AsAt3P2Sr6 (C2/c, no. 15) | HSE | energy relative to the C2/m order with 67% unlike pairs: 0.000 meV/atom
Ag2Bi2CuFr3 (P-1, no. 2), P-1 site ordering, fraction of unlike pairs = 67% | PET-MAD-S 1.6 (machine-learned potential) | energy relative to the C2/m order with 67% unlike pairs: 0.118 meV/atom